LDA (VWN) gives Lu2Pt3Pd3 in Pmmm a calculated band gap of 0.00 eV.